Calculated properties

PBEsol + Kubo-Greenwood run on CaSi in Cmcm, orthorhombic, site-exchange disorder, long-range order parameter 0.75, where 1 is ordered and 0 random, atoms at rest, averaged over directions (remark: not checked against measurements; the true value may be far higher, owing to localization; the host has few or slow carriers, so it may be off severalfold; the lattice partly rebuilt itself on relaxing; a cell changed shape, which a film might not allow) finished: residual resistivity = 536 μΩ cm
r2SCAN run on Ru2Al3 in I4/mmm, tetragonal, point defect Bi_Ru finished: Bader charge of Bi = -0.91 e, magnetic moment of Bi = 0 μB, relaxation volume = 16.0 Å³, shortest Bi-Al distance = 2.79 Å, shortest Bi-Ru distance = 2.86 Å
r2SCAN run on SnO2 in P4_2/mnm, tetragonal, decohesion between adjacent (101) planes, rutile-type structure, cut between atomic planes 1.03 Å apart, with O outermost on both sides (remark: on a k-mesh that may miss the band edges) finished: theoretical band gap (at a rigid opening of 1.4 Å) = 0.55 eV, theoretical band gap (at a rigid opening of 1.9 Å) = 0.49 eV, theoretical band gap (at a rigid opening of 2.6 Å) = 0.52 eV, theoretical band gap (at a rigid opening of 3.6 Å) = 0.58 eV
r2SCAN+rVV10 run on InF3 surface with (01-12) orientation, ligand transfer F* + AlCl(CH3)2 → CH3* + AlFCl(CH3), which hands CH3 to a top In atom (originally bonded to 6 F; already with 1 CH3 in place of as many F), 1.17 nm² cell (remark: this method missed its lab check on barriers; a higher saddle may lie on the way; a lower path may exist; other bonds change too; the barrier may be largely the molecule's release from another site) finished: reverse barrier (from the adsorbed products) = 2.05 eV, overall barrier (largest rise from any state to a later one, desorption included) = 2.40 eV
LAK on r2SCAN geometries run on a-In-Ga-O (cation ratio In:Ga = 1:5), O atom (bonded to 1 In and 2 Ga at 1.83 to 2.14 Å) (the lower in coupling of 2 such), defect-free, quenched sample 5 (remark: such values missed their lab check; a learned potential made the glass) finished: quadrupole coupling C_Q of ¹⁷O = 3.82 MHz
PBEsol on HSE06 geometries run on A-La2O3, N_O-V_O pair, charge 0, spin 1/2, on the O site with 6 La at a mean 2.73 Å and the O site with 4 La at a mean 2.39 Å, about Cs symmetry, nucleus: La with 1 N at 2.33 Å and 5 O at 2.33 to 2.84 Å, 4.09 Å from the atom with the most spin, mean of 2 alike (remark: the isotropic part lacks core polarization) finished: isotropic ¹³⁹La hyperfine coupling a = 128 MHz, axial ¹³⁹La hyperfine coupling b (A∥ = a + 2b) = 18.2 MHz
r2SCAN on HSE06 geometries run on rutile GeO2, As_Ge-N_O pair, charge +1, spin 1/2, about Cs symmetry, nucleus: As with 5 O at 1.81 to 1.86 Å and 1 N at 1.88 Å, part of the defect, 1.88 Å from the atom with the most spin finished: quadrupole coupling eQVzz/h of ⁷⁵As = -62.6 MHz, net spin on the atom (in its Voronoi cell) = -0.009 electrons
r2SCAN molecular dynamics run on bare TiN(111), ending in Ti, recoil ejection of Ti from the surface, kick along the outward normal to the Ti atom, which has 3 Ti-N bonds to the surface and is outermost, 0.93 nm² cell at 0 K, one trajectory after a recoil of 7.34 eV finished: greatest force pulling the Ti back = 3.54 eV/Å, rise of the Ti at the greatest force = 0.70 Å, angle of its flight from the normal (as the Ti comes clear) = 0 degrees, kinetic energy of its lateral motion (as the Ti comes clear) = 0.00 eV, kinetic energy of the slab (as the Ti comes clear) = 0.42 eV, largest displacement in the slab (as the Ti comes clear) = 0.09 Å
r2SCAN on HSE06 geometries run on HfZrO4 in Pc, C on O's site next to Mg on Hf's site, polar orthorhombic phase, Hf and Zr in alternate (001) planes, charge -1, spin 1/2, on the O site with 2 Hf and 1 Zr at a mean 2.11 Å, about C1 symmetry, nucleus: C with 1 O at 1.40 Å, 1 Hf at 2.21 Å, 2 Zr at 2.31 to 2.54 Å and 1 Mg at 2.33 Å, part of the defect and with the most spin finished: net spin on the atom (in its Voronoi cell) = 0.611 electrons
r2SCAN molecular dynamics run on ordered In0.5Ga0.5As, In primary knock-on atom (PKA), CuAu-ordered zinc blende structure, bonded to 4 As, 144-atom cell at 0 K, kicked about 3° off [111], 2° from pointing at a bonded neighbour, on a line that passes 0.1 Å from the As atom 2.6 Å ahead (remark: not checked against measurements) finished: threshold displacement energy (for any lasting damage) = 10.4 eV, threshold displacement energy (for a Frenkel pair, not necessarily of the struck atom) = 10.4 eV
r2SCAN run on TiO2 in I4_1/amd, tetragonal, decohesion between adjacent (101) planes, anatase structure, cut between atomic planes 1.18 Å apart, with O outermost on both sides (remark: on a k-mesh that may miss the band edges) finished: theoretical band gap (at a rigid opening of 1.05 Å) = 2.33 eV, theoretical band gap (at a rigid opening of 1.4 Å) = 2.31 eV, theoretical band gap (at a rigid opening of 1.9 Å) = 2.29 eV, theoretical band gap (at a rigid opening of 2.6 Å) = 2.28 eV, theoretical band gap (at a rigid opening of 3.6 Å) = 2.27 eV
r2SCAN ΔSCF on r2SCAN+rVV10 geometries run on (-111) face of monoclinic-phase HfO2 hydroxylated to 2.3 terminal and 2.3 bridging OH nm⁻² with 2.3 coadsorbed H2O nm⁻², N atom (in C6H19HfN3; bonded to 2 C and Hf) of reacted Hf(NMe2)4 (split into C6H19HfN3 (with H from the slab, on Hf and O) and C2H7N (with H from the slab, with no bond to the surface)), coverage 0.76 per nm² (remark: not checked against measurements; other products may be lower) finished: core-level N 1s binding-energy shift (relative to N bonded to 2 C and Hf in gaseous Hf(NMe2)4) = -0.53 eV, initial-state part of the N 1s shift (relative to N bonded to 2 C and Hf in gaseous Hf(NMe2)4) = 0.45 eV, final-state (screening) part of the N 1s shift (relative to N bonded to 2 C and Hf in gaseous Hf(NMe2)4) = -0.98 eV
CCSD(T)//ωB97X-D3(BJ) run on the gas-phase insertion ScBr3 + SiF2 → Sc(SiBrF2)Br2 (remark: the same calculation in ωB97M-V missed its lab check on transition metals' reaction enthalpies; a species has a lower isomer; the bond is only partly broken in the product) finished: reaction enthalpy at 298 K = -77.7 kJ/mol
r2SCAN on HSE06 geometries run on 3C-SiC in F-43m, Be on Si's site, 3C polytype, charge 0, spin 1, about C2v symmetry, nucleus: C with 3 Si at 1.87 Å and 1 Be at 2.11 Å, with the most spin, mean of 2 alike finished: net spin on the atom (in its Voronoi cell) = 0.436 electrons
B3LYP-D4/C-PCM with no outer waters run on [Co(C9H6NO)(H2O)4]⁺ cation in water, octahedral, quartet, ligand bound by 1 phenolic O and 1 ring N; ligand, in any protonation state: 8-hydroxyquinolinate finished: highest harmonic wavenumber = 3831 cm-1
HISS run on interstitial O near the interface of amorphous Hf0.5Zr0.5O2 on amorphous SiO2, 4.0 Å into the amorphous Hf0.5Zr0.5O2 from interface 1, bonded to 3 Hf + 1 O at charge +2, bonded to 1 Hf + 1 Si at charge -2 (remark: one site in one model; a metastable level in HSE06; includes a wider rearrangement of the stack; the defect moves or rebonds away from this site; not converged with the cell's size; its depth differs with its charge; the same calculation in HSE06 missed its lab check) finished: transition level above valence band of amorphous Hf0.5Zr0.5O2 (0/-1) = 2.70 eV